ZnO, Cu–Mg defect pair (Cu_Zn–Mg_Zn), charge 0, spin 1/2, about C1 symmetry, nucleus: Zn with 4 O at 1.96 to 1.99 Å, 3.17 Å from the atom with the most spin
functional: PBEsol on HSE06 geometries
⁶⁷Zn quadrupolar coupling constant C_Q: 4.88 MHz
Voronoi spin population of the atom: 0.004 electrons